scalar-relativistic ωB97M-V gives a free pair of neutral silver and tungsten atoms (lowest electronic state found, relative to the separated-atom limit) (remark: not checked against measurements; lacks spin-orbit coupling, which matters here) a V(r = 1.8 Å) of 6.626 eV, a V(r = 2 Å) of 1.862 eV, a V(r = 2.2 Å) of -0.332 eV and a V(r = 2.4 Å) of -1.257 eV.

scalar-relativistic LDA gives an isolated pair of neutral La and Hg atoms (lowest electronic state found, relative to the separate atoms) (remark: not checked against measurements) a V(r = 0.9 Å) of 564.3 eV, a V(r = 1 Å) of 352.2 eV, a V(r = 1.1 Å) of 222.7 eV, a V(r = 1.2 Å) of 143.4 eV, a V(r = 1.3 Å) of 93.93 eV and a V(r = 1.4 Å) of 62.45 eV.

scalar-relativistic PBE0 gives a free pair of neutral lithium and tellurium atoms (lowest electronic state found, relative to the separated-atom limit) (remark: not checked against measurements) a V(r = 0.35 Å) of 911.3 eV, a V(r = 0.4 Å) of 654.3 eV, a V(r = 0.45 Å) of 486.8 eV, a V(r = 0.5 Å) of 371.7 eV, a V(r = 0.6 Å) of 224.2 eV and a V(r = 0.7 Å) of 136.9 eV.

scalar-relativistic PBE0 gives a free pair of neutral neon and calcium atoms (lowest electronic state found, relative to the separated-atom limit) (remark: not checked against measurements) a V(r = 0.4 Å) of 943.4 eV, a V(r = 0.45 Å) of 704.9 eV, a V(r = 0.5 Å) of 519.7 eV, a V(r = 0.6 Å) of 288.1 eV, a V(r = 0.7 Å) of 169.5 eV and a V(r = 0.8 Å) of 106.6 eV.

scalar-relativistic MP2 predicts that a free pair of neutral silver and lanthanum atoms (lowest electronic state found, relative to the separated-atom limit) (remark: not checked against measurements) has a V(r = 0.6 Å) of 1965.4 eV, a V(r = 0.7 Å) of 1142.5 eV, a V(r = 0.8 Å) of 711.4 eV, a V(r = 0.9 Å) of 443.1 eV, a V(r = 1 Å) of 274.3 eV and a V(r = 1.1 Å) of 171.3 eV.

scalar-relativistic Hartree-Fock gives a free pair of neutral cobalt and molybdenum atoms (lowest electronic state found, relative to the separated-atom limit) (remark: not checked against measurements) a V(r = 0.25 Å) of 11477.9 eV, a V(r = 0.3 Å) of 7402.0 eV, a V(r = 0.35 Å) of 4954.0 eV, a V(r = 0.4 Å) of 3454.5 eV, a V(r = 0.45 Å) of 2462.8 eV and a V(r = 0.5 Å) of 1800.3 eV.

scalar-relativistic ωB97M-V gives a free pair of neutral magnesium and scandium atoms (lowest electronic state found, relative to the separated-atom limit) (remark: not checked against measurements) a V(r = 2.8 Å) of 0.412 eV.

scalar-relativistic PBE0 gives an isolated pair of neutral H and Co atoms (lowest electronic state found, relative to the separate atoms) (remark: not checked against measurements) a V(r = 0.6 Å) of 31.42 eV, a V(r = 0.7 Å) of 17.28 eV, a V(r = 0.8 Å) of 9.321 eV, a V(r = 0.9 Å) of 4.809 eV, a V(r = 1 Å) of 1.725 eV and a V(r = 1.1 Å) of -0.169 eV.

scalar-relativistic CCSD(T) gives a neutral K atom interacting with a second neutral K atom in vacuum (lowest electronic state found, relative to the separated-atom limit) (remark: not checked against measurements) a V(r = 1.8 Å) of 7.592 eV, a V(r = 2 Å) of 3.918 eV, a V(r = 2.2 Å) of 2.039 eV, a V(r = 2.4 Å) of 1.049 eV, a V(r = 2.6 Å) of 0.485 eV and a V(r = 2.8 Å) of 0.126 eV.

scalar-relativistic CCSD(T) gives a free pair of neutral aluminum and tin atoms (lowest electronic state found, relative to the separated-atom limit) (remark: not checked against measurements) a V(r = 0.6 Å) of 714.7 eV, a V(r = 0.7 Å) of 444.8 eV, a V(r = 0.8 Å) of 278.1 eV, a V(r = 0.9 Å) of 171.7 eV, a V(r = 1 Å) of 108.2 eV and a V(r = 1.1 Å) of 69.94 eV.

scalar-relativistic ωB97M-V predicts that a free pair of neutral lutetium and hafnium atoms (lowest electronic state found, relative to the separated-atom limit) (remark: not checked against measurements; lacks spin-orbit coupling, which matters here) has a V(r = 1.8 Å) of 6.536 eV, a V(r = 2 Å) of 2.411 eV, a V(r = 2.2 Å) of 0.229 eV and a V(r = 2.4 Å) of -0.468 eV.

scalar-relativistic MP2 predicts that a free pair of neutral cobalt and iodine atoms (lowest electronic state found, relative to the separated-atom limit) (remark: not checked against measurements) has a V(r = 0.3 Å) of 8846.2 eV, a V(r = 0.9 Å) of 255.4 eV, a V(r = 1 Å) of 155.9 eV, a V(r = 1.1 Å) of 95.89 eV, a V(r = 1.2 Å) of 60.54 eV and a V(r = 1.3 Å) of 39.72 eV.

scalar-relativistic LDA predicts that a free pair of neutral strontium and indium atoms (lowest electronic state found, relative to the separated-atom limit) (remark: not checked against measurements) has a V(r = 1.3 Å) of 66.54 eV, a V(r = 1.4 Å) of 46.04 eV, a V(r = 1.5 Å) of 32.10 eV, a V(r = 1.6 Å) of 22.53 eV, a V(r = 1.8 Å) of 11.14 eV and a V(r = 2 Å) of 5.413 eV.

scalar-relativistic MP2 predicts that a free pair of neutral aluminum and niobium atoms (lowest electronic state found, relative to the separated-atom limit) (remark: not checked against measurements) has a V(r = 0.8 Å) of 232.0 eV, a V(r = 0.9 Å) of 155.7 eV, a V(r = 1 Å) of 104.2 eV, a V(r = 1.1 Å) of 67.87 eV, a V(r = 1.2 Å) of 43.84 eV and a V(r = 1.3 Å) of 28.35 eV.

scalar-relativistic r²SCAN predicts that a free pair of neutral sodium and thallium atoms (lowest electronic state found, relative to the separated-atom limit) (remark: not checked against measurements; lacks spin-orbit coupling, which matters here) has a V(r = 0.9 Å) of 181.4 eV, a V(r = 1 Å) of 118.2 eV, a V(r = 1.1 Å) of 76.52 eV, a V(r = 1.2 Å) of 49.96 eV, a V(r = 1.3 Å) of 33.08 eV and a V(r = 1.4 Å) of 22.25 eV.

scalar-relativistic MP2 predicts that a free pair of neutral copper and tungsten atoms (lowest electronic state found, relative to the separated-atom limit) (remark: not checked against measurements; lacks spin-orbit coupling, which matters here) has a V(r = 2 Å) of -0.453 eV and a V(r = 2.2 Å) of -1.387 eV.